Computed values

| Formula | Symmetry | Case | Theory | Remark | Surface energy per unit area [J m-2] |
|---|---|---|---|---|---|
| Hf4CN3 (110) | P4/mmm, #123 | 11.3 Å film | r²SCAN+D3(BJ)+SOC | doubtful: it includes the strain energy of another functional's geometry | 2.08 |
| Al2Ti (10-10) | P63/mmc, #194 | 13.2 Å film | PET-OMAD-S (machine-learned potential) | - | 1.59 |
| KRbSe5 (010) | Cm, #8 | 16.8 Å film | DFT-r2SCAN | - | 0.25 |
| Sn2Pb3Se2Te3 (11-20) | R3m, #160 | 8.8 Å film | rSCAN | doubtful: it includes the strain energy of another functional's geometry | 0.25 |
| Pd4ZrCa3 (110) | P4/mmm, #123 | 4.8 Å film | DFT-PBEsol | - | 0.88 |
| RuNiLaBaO6 (100) | I-4, #82 | 8.3 Å film | DFT-PBEsol | - | 1.08 |
| MoTi4 (100) | I4/m, #87 | 10.7 Å film | DFT-HSE06 | doubtful: it includes the strain energy of another functional's geometry | 2.54 |
| SnPb4Se5 (100) | Immm, #71 | 4.3 Å film | AM05 | doubtful: it includes the strain energy of another functional's geometry | 0.22 |
| SnPtMg2 (0001) | P63/mmc, #194 | 12.6 Å film | rMS-RPBEl | doubtful: it includes the strain energy of another functional's geometry | 0.93 |
| UCuSb2 | P4/nmm | (100) surface, 4.3 Å film | DFT-PBEsol | - | 1.00 |
| Ba4SbBiO (100) | I4mm, #107 | 7.8 Å film | DFT-r2SCAN | - | 0.65 |
| GaAlP2 | P21/m | (001) surface, 12.9 Å film | DFT (LDA) | doubtful: it includes the strain energy of another functional's geometry | 0.54 |
| Pt2Fe (001) | I4/mmm, #139 | 17.0 Å film | DFT-HSE06 | doubtful: it includes the strain energy of another functional's geometry | 1.45 |
| CaAuGa | C2/m | (110) surface, 7.8 Å film | LDA (VWN) | doubtful: it includes the strain energy of another functional's geometry | 1.32 |
| NiPdIr2 (11-20) | R-3m, #166 | 8.1 Å film | DFT-r2SCAN | - | 2.56 |
| Ga2Mo2Ti (100) | P4/mbm, #127 | 6.7 Å film | DFT-PBEsol | - | 2.77 |
| AgPd2W (110) | P4/mmm, #123 | 7.9 Å film | DFT-r2SCAN | - | 1.90 |
| In2Ir2Sr (100) | I4/mmm, #139 | 6.7 Å film | DFT-r2SCAN | - | 1.10 |
| Mg2Cd3S5 | Imm2 | (100) surface, 8.1 Å film | r²SCAN+D4 | - | 0.63 |
| Co4NiAl3 | R3m | (11-20) surface, 5.2 Å film | DFT-r2SCAN | doubtful | 1.74 |
| TiCo2NiSi2 | P21/m | (010) surface, 3.6 Å film | MACE-MPA-0 (machine-learned potential) | - | 2.08 |
| Ga3Ni4Mg (10-10) | R-3m, #166 | 4.7 Å film | DFT-PBEsol | doubtful: the cells may differ in a second way, such as a distortion that only some of them made, so their differences needn't come from the stated change | 1.44 |
| Ga3IrCa (100) | I4mm, #107 | 6.3 Å film | optB88-vdW | doubtful: it includes the strain energy of another functional's geometry | 1.05 |
| SnHg3Se4 | Pmn21 | (110) surface, 11.4 Å film | SCAN+rVV10 | doubtful: it includes the strain energy of another functional's geometry | 0.13 |
| SnTi2 (001) | Pnma, #62 | 4.3 Å film | PET-OMat-S (machine-learned potential) | - | 1.54 |
| IrNb8 (100) | I4/mmm, #139 | 9.7 Å film | r²SCAN+SOC | - | 2.88 |
| BiZrY (100) | I4/mmm, #139 | 8.5 Å film | HSE03+SOC | doubtful: it includes the strain energy of another functional's geometry | 1.27 |
| Nb2Ti3C4 (001) | C2/m, #12 | 6.5 Å film | PET-OMat-S (machine-learned potential) | - | 1.97 |
| CuTi2H2 (100) | I4/mmm, #139 | 6.2 Å film | optB88-vdW | doubtful: it includes the strain energy of another functional's geometry | 1.87 |
| MgAu6Zn5 | Immm | (001) surface, 13.1 Å film | r²SCAN+SOC | doubtful: it includes the strain energy of another functional's geometry | 0.97 |
| Zr2PdAl | P4/mmm | (110) surface, 4.2 Å film | DFT (LDA) | doubtful: it includes the strain energy of another functional's geometry | 1.96 |
| Cu2NiLa (11-20) | R3m, #160 | 6.2 Å film | DFT (LDA) | doubtful: it includes the strain energy of another functional's geometry | 1.55 |